LaBiFe2O6 (space group No. 155) by HSE06 hybrid DFT → enthalpy of formation -2.0 eV/atom
Cs2AlH5 (space group No. 123) by GGA-PBEsol → enthalpy of formation -0.3 eV/atom
Sc5FePo6 (space group P-31m) by rev-vdW-DF2 (remark: not the ground state; doubtful: it includes the strain energy of another functional's geometry) → enthalpy of formation -0.6 eV/atom
ScMn5 (space group No. 216) by r2SCAN meta-GGA (remark: not the ground state; doubtful) → enthalpy of formation 0.1 eV/atom